{"formula": "cubic Mn", "sg": "Fm-3m, cubic", "xc": "MEAM (force field)", "energy difference ΔE with respect to the P4132 phase [meV/atom]": 5.11}